DFT results

Q: What does harmonic transition-state theory on rev-vdW-DF2 give for the dissociation of adsorbed HCHO into HCO* and H* on Rh(111) bearing 1.3 hexafluoroacetylacetonate per nm² (1.57 nm² cell, hfac: hexafluoroacetylacetonate) (remark: this method missed its lab check on clean surfaces' barriers)?
A: The log10 of the forward rate constant in s⁻¹ (200 °C) is 13.0, the log10 of the forward rate constant in s⁻¹ (300 °C) is 13.0, the log10 of the forward rate constant in s⁻¹ (400 °C) is 13.1 and the log10 of the backward rate constant in s⁻¹ (300 °C, per site at unit coverages) is 7.5.

Task: estimate the harmonic transition-state theory on rev-vdW-DF2 result for adsorbed WOF4 reacting with adsorbed Si to give adsorbed WOF3 plus adsorbed SiF on the Si-terminated (112) surface of tetragonal WSi2 precovered with 14.5 Si per nm² (1.24 nm² cell) (remark: this method missed its lab check on clean surfaces' barriers; an adsorbed state may be short-lived; the surface itself rearranges; the layer rearranges into a higher form than its reference, and a lower one may exist; the search may have missed a lower arrangement of the layer; may be too fast, as any rise to the separated fragments isn't counted).
Answer: log10 of the forward rate constant in s⁻¹ (200 °C, per site at unit coverages) 2.5, log10 of the forward rate constant in s⁻¹ (300 °C, per site at unit coverages) 4.3 and log10 of the forward rate constant in s⁻¹ (400 °C, per site at unit coverages) 5.6

Task: estimate the harmonic transition-state theory on optB88-vdW//rev-vdW-DF2 result for the Al(CH3)2ClI* → Al(CH3)ClI* + CH3* step on Al-terminated D0₂₃ ZrAl3(110) (remark: the same calculation in rev-vdW-DF2 missed its lab check on barriers).
Answer: log10 of the forward rate constant in s⁻¹ (200 °C) 2.1, log10 of the forward rate constant in s⁻¹ (300 °C) 4.0, log10 of the forward rate constant in s⁻¹ (400 °C) 5.3 and log10 of the backward rate constant in s⁻¹ (300 °C, per site at unit coverages) 0.7

Q: What does harmonic transition-state theory on optB88-vdW//rev-vdW-DF2 give for the reaction Si3H8* + Cl* → SiH3SiH2SiH2* + HCl* on Ni-terminated δ-Ni2Si(100) (axes b < a < c) precovered with 5.7 Cl per nm² (1.05 nm² cell) (remark: the same calculation in rev-vdW-DF2 missed its lab check on clean surfaces' barriers; an adsorbed state may be short-lived; it may split as it lands; the barrier may be too high, as the path starts above the reactants' lowest state; the layer rearranges into a higher form than its reference, and a lower one may exist; close to its periodic image, so may depend on the cell's size)?
A: The log10 of the forward rate constant in s⁻¹ (200 °C, per site at unit coverages) is -4.4, the log10 of the forward rate constant in s⁻¹ (300 °C, per site at unit coverages) is -1.5 and the log10 of the forward rate constant in s⁻¹ (400 °C, per site at unit coverages) is 0.5.